Computed values

[PET-OMAD-S (machine-learned potential)] Y2SiS (R-3m): GH = 45.13 GPa, Young's modulus (Voigt–Reuss–Hill average) = 112.3 GPa, elastic constant C11 = 123.8 GPa, elastic constant C12 = 40.83 GPa, elastic constant C13 = 52.31 GPa, elastic constant C33 = 120.2 GPa
[optPBE-vdW] Mg3SrO4 (Cmmm): formation energy from the elements = -2.78 eV per atom
[PET-OMat-S (machine-learned potential)] BaSnSSe (Pmm2): lowest optical phonon frequency at Γ (imaginary shown as negative) = -83.75 cm-1
[r²SCAN] Cd3BeN2O (P4/mmm), lattice fixed to that of Ca3BeN2O: average distance from each atom to its closest neighbor = 2.001 Å, average distance from the Cd site to its first coordination shell = 2.459 Å
[MACE-MPA-0 (machine-learned potential)] Sr2CrWO6 double perovskite (I4/m): lowest optical phonon frequency at Γ (imaginary shown as negative) = -45.69 cm-1
[SCAN] ordered CdS0.2Te0.8 (I-4) (remark: doubtful: it includes the strain energy of another functional's geometry): formation energy from the elements = -0.54 eV per atom
[DFT-LDA] SbSF (Pnma): formation energy from the elements = -1.23 eV per atom
[PET-OMat-S (machine-learned potential)] SrMg3Cd2 (P6/mmm): formation energy from the elements = -0.17 eV per atom
[r²SCAN] Pb4CdSnS6 (P-3m1) (remark: without LO-TO splitting): highest Γ-point phonon frequency = 245 cm-1
[r²SCAN+SOC] BaMgPd2Al2 (P-3m1): formation energy from the elements = -0.66 eV per atom
[GGA-PBEsol] Pb3P4 (P-43m): formation energy from the elements = 0.39 eV per atom
[GGA-PBEsol] Ba2PdCuAl6 (R-3m): average volume per atom = 22.2 A^3/atom
[HSEsol] α-NaFeO2-type SrHfN2: calculated lowest direct band-gap energy E_dir = 1.741 eV
[rMS-RPBEl] MgCu3In2 (P-3m1) (remark: doubtful: it includes the strain energy of another functional's geometry): formation energy from the elements = -0.02 eV per atom
[r²SCAN+D3(BJ)] Cd2Mg4S5Se (R3m): me* = 0.25 m_e
[PET-OMAD-S+D3(BJ) (machine-learned potential)] Sr3PBr3 (Pm-3m) (remark: without LO-TO splitting): highest Γ-point phonon frequency = 203 cm-1
[revTPSS] FeB4 (iron tetraboride) (Pnnm): DOS near EF (about ±0.4 eV) = 0.350 states/eV per atom
[PET-OMat-S (machine-learned potential)] ordered Cd0.5Hg0.5Se (P4/mmm) (remark: without LO-TO splitting): highest Γ-point phonon frequency = 140 cm-1
[MACE-MPA-0 (machine-learned potential)] HfTiMnIr (P4mm): GH = 77.59 GPa, Young's modulus (Voigt–Reuss–Hill average) = 202.2 GPa, elastic constant C11 = 279.4 GPa, elastic constant C12 = 105.5 GPa, elastic constant C13 = 123.5 GPa, elastic constant C33 = 277.1 GPa
[rVV10] ZrTi2Se3H3I3 (Cm) (remark: doubtful): me* = 1.05 m_e
[PET-OMAD-S (machine-learned potential)] ordered TaAs0.75P1.25 (P1): GH = 97.21 GPa, Young's modulus (Voigt–Reuss–Hill average) = 240.2 GPa, maximum zone-centre vibrational frequency of the computational cell = 374.4 cm-1, ΔE_mix vs. C2/m TaAs2 and C2/m TaP2 = 14.13 meV per atom, Poisson's ratio from the Hill-averaged bulk and shear moduli = 0.235, polycrystalline longitudinal sound velocity = 5.487 km s⁻¹
[r²SCAN] PdNi2AgSn2 (Cmmm), +0.8% biaxial strain in the (100) plane: unit-cell edge length a = 5.428 Å, b-axis length = 9.364 Å, c-axis length = 4.236 Å, volumetric mass density = 8.778 g/cm^3, average distance from each atom to its closest neighbor = 2.636 Å, shortest Pd–X distance (X in the first shell) = 2.696 Å
[PET-OMat-S (machine-learned potential)] Mg2GeSiN4 (I-4): lowest optical phonon frequency at Γ (imaginary shown as negative) = 258.4 cm-1
[HSE] SrMgCuGa (R3m): DOS near EF (about ±0.2 eV) = 0.538 states/eV per atom